DFT results

Crystal, Space group, Theory, Remark, Result
Ho4TiO4Se4, "C2/m, #12", DFT-r2SCAN, 4f levels left out, computed band gap 0.56 eV
Ba2LaCu3O6, "P4/mmm, #123", DFT-r2SCAN, -, elastic constant (C11) 208 GPa; elastic constant (C12) 95.1 GPa; elastic constant (C13) 53.7 GPa; elastic constant (C33) 130 GPa; elastic constant (C44) 27.0 GPa; elastic constant (C66) 76.0 GPa
LaBiO3, "Pnma, #62", DFT-r2SCAN, -, nearest neighbours (Bi–O) 2.12 Å; nearest neighbours (La–O) 2.42 Å
Sr2CdUS5, "Cmc2_1, #36", r2SCAN+rVV10, -, magnetisation 0.11 T
SrLaMg2Ru, "P4/mmm, #123", DFT-r2SCAN, -, states at the Fermi level per eV per atom of its element (Sr 4d) 0.77; states at the Fermi level per eV per atom of its element (La 5d) 0.86; states at the Fermi level per eV per atom of its element (La 4f) 0.16; states at the Fermi level per eV per atom of its element (Ru 4d) 0.58
YbNi2Ge2, "I4/mmm, #139", DFT-r2SCAN, -, colour CIELAB (L*) 70; colour CIELAB (a*) 7; colour CIELAB (b*) 4; colour CIELAB (C*) 8
BaSn2IF5, "Pmma, #51", DFT-r2SCAN, -, field gradient Vzz (I) 4.43 ×10²¹ V/m²; field gradient's asymmetry (I) 0.90; quadrupole coupling size (I) 73.7 MHz; highest NQR line (I) 19.8 MHz
Cs3Ca2PbI9, P-3m1, r2SCAN+rVV10, -, energy above hull 47 meV/atom; cohesive energy 3.12 eV/atom; density 4.31 g/cm³; formation energy with spin-orbit coupling -1.560 eV/atom